Compound; Symmetry; Case; Functional; Result; observed
GeSi2N4; Fd-3m, no. 227; -; PBE; "mass density 4.88 g/cm³; E_compound − E_competing phases 81 meV/atom; E_coh 5.48 eV/atom"; -
NiFe2F6; C2/m; -; r2SCAN+U; "mass density 4.24 g/cm³; E_compound − E_competing phases 48 meV/atom"; -
Cs2SeCl6; Fm-3m; -; PBE; "mass density 3.06 g/cm³; E_compound − E_competing phases -99 meV/atom; E_coh 2.62 eV/atom"; -
P2O2F4; P-1, no. 2; -; PBE+D3; mass density 2.18 g/cm³; -
Cs2CaSnPo4; I-42m, no. 121; -; r2SCAN+rVV10; "mass density 6.13 g/cm³; E_coh 3.05 eV/atom"; -
Co3Ni2Be4P; P4/nmm, no. 129; -; r2SCAN; "mass density 6.81 g/cm³; E_compound − E_competing phases 12 meV/atom; E_coh 4.62 eV/atom; D(EF) 0.30 per eV per atom"; -
GdAgPb6; Fm-3m, no. 225; -; r2SCAN; "mass density 11.00 g/cm³; E_compound − E_competing phases 83 meV/atom; E_coh 3.08 eV/atom; D(EF) 0.61 per eV per atom"; -
Ag3AsSe4; I-43m, no. 217; -; r2SCAN; "mass density 6.55 g/cm³; E_compound − E_competing phases 157 meV/atom; E_coh 2.68 eV/atom"; -
YNi3Si2; P6/mmm, no. 191; -; r2SCAN; "mass density 6.48 g/cm³; E_compound − E_competing phases 45 meV/atom; E_coh 5.29 eV/atom; D(EF) 0.60 per eV per atom"; -
Zr3S4; Cmmm; -; r2SCAN; "mass density 4.84 g/cm³; E_compound − E_competing phases 54 meV/atom; E_coh 5.94 eV/atom; D(EF) 0.48 per eV per atom"; -
NiTa3S6; P6322; -; r2SCAN; "mass density 7.61 g/cm³; E_compound − E_competing phases -10 meV/atom; E_coh 5.78 eV/atom; D(EF) 0.25 per eV per atom"; -
V5O6; C2/m, no. 12; -; r2SCAN+U; mass density 5.15 g/cm³; -
Ti9O11; P1, no. 1; -; r2SCAN+U; mass density 4.60 g/cm³; -
Ba2CuPdO4; Pmma, no. 51; -; r2SCAN; "mass density 6.20 g/cm³; E_coh 4.73 eV/atom"; -
Cs2VO3; Cmcm; -; r2SCAN+U; mass density 5.21 g/cm³; -
Cd6FeO8; I4/mmm; -; r2SCAN+U; "mass density 7.12 g/cm³; E_compound − E_competing phases 47 meV/atom"; -
GdSeCl; Pmmn; -; r2SCAN+rVV10; "mass density 5.15 g/cm³; E_compound − E_competing phases 40 meV/atom; E_coh 5.13 eV/atom"; -
Ca(BH4)2; P4_2/m, no. 84; -; r2SCAN; "mass density 1.18 g/cm³; E_compound − E_competing phases 9 meV/atom; E_coh 3.41 eV/atom"; Ca(BH4)2 (phase not stated): density = 1.069 g/cm³
OsP4; P4_12_12, no. 92; spin-paired calculation; r2SCAN; "mass density 6.72 g/cm³; E_coh 4.78 eV/atom"; OsP4 (r (CdP4 type), P21/c): density = 6.78 g/cm³ (298 K, X-ray density)
LuSF; P4/nmm; -; r2SCAN; "mass density 8.12 g/cm³; E_compound − E_competing phases 16 meV/atom; E_coh 5.92 eV/atom"; LuSF (hexagonal β, P63/mmc): density = 6.73 g/cm³ (X-ray density)
Rb2MgVF6; Fm-3m, no. 225; -; r2SCAN+U; "mass density 4.28 g/cm³; E_compound − E_competing phases -3 meV/atom"; -
AlHSiO4; P2/m, no. 10; -; PBE; "mass density 3.81 g/cm³; E_compound − E_competing phases 169 meV/atom; E_coh 5.58 eV/atom"; AlHSiO4 (phase Egg, P21/c): density = 3.84 g/cm³
ThRh2P2; P4/nmm, no. 129; -; r2SCAN; "mass density 9.92 g/cm³; E_compound − E_competing phases -29 meV/atom; E_coh 5.97 eV/atom; D(EF) 0.28 per eV per atom"; -
Cs2Cr2Cl5F; Cc, no. 9; -; r2SCAN+U+rVV10; "mass density 3.70 g/cm³; E_compound − E_competing phases 24 meV/atom"; -
Ti5Sb3; P6_3/mcm, no. 193; -; PBE; "mass density 6.56 g/cm³; E_compound − E_competing phases 26 meV/atom; E_coh 4.78 eV/atom; D(EF) 1.09 per eV per atom"; -
LiMgTiRuO6; R3; -; r2SCAN; "mass density 4.56 g/cm³; E_compound − E_competing phases 44 meV/atom; E_coh 5.45 eV/atom"; -
W4AlC5; P63/mmc; -; PBE; "mass density 13.29 g/cm³; E_compound − E_competing phases 89 meV/atom; E_coh 7.68 eV/atom; D(EF) 0.34 per eV per atom"; -
Sc6NiSi3; Amm2; -; r2SCAN; "mass density 3.59 g/cm³; E_compound − E_competing phases 66 meV/atom; E_coh 4.96 eV/atom; D(EF) 0.50 per eV per atom"; -
LaAuPb; P63mc; no spin; r2SCAN; "mass density 11.00 g/cm³; E_coh 4.23 eV/atom; D(EF) 0.06 per eV per atom"; -
Mn2VWO6; P1, no. 1; -; r2SCAN+U; "mass density 6.63 g/cm³; E_compound − E_competing phases 61 meV/atom"; -
MgBe3S4; I-42m, no. 121; -; r2SCAN+rVV10; "mass density 2.30 g/cm³; E_compound − E_competing phases 75 meV/atom; E_coh 4.50 eV/atom"; -
Zr6O; P-31m, no. 162; -; r2SCAN; "mass density 6.53 g/cm³; E_compound − E_competing phases 15 meV/atom; E_coh 6.14 eV/atom; D(EF) 0.57 per eV per atom"; -